First-principles data

Task: estimate the transition-state theory on r2SCAN+rVV10 result for H2 adsorbed on a full inhibitor layer of pivalic acid (bound by tBuCOOH + OH* → C5H9O2* + H2O; 0.7 per nm²) on methylated amorphous SiO2 (a model of SiOCH), with 2.8 Si-CH3 and 1.4 OH per nm² (1.45 nm² cell, gas at 10 Pa) (remark: this method missed its lab check on layers' densities and losses; one patch of a glass that a learned potential made; the slab may have a lower form).
Answer: log10 of the equilibrium fractional coverage of the molecular (non-dissociated) precursor state at 250 °C, ignoring its reactions -6.8